* Li3Gd(BO3)2 (space group P21/c): r²SCAN shifted to the HSE06 gap long-wavelength refractive index 1.64, high-frequency relative permittivity 2.69, index of refraction at 589 nm 1.65, optical birefringence (λ → ∞) 0.043, birefringence at 589 nm 0.045, νd 74
* MgZrZnAl (space group Pmmm): DFT-r2SCAN CIELAB lightness 76, a* (CIELAB colour) -3, yellowness (b*) 5, C*ab 6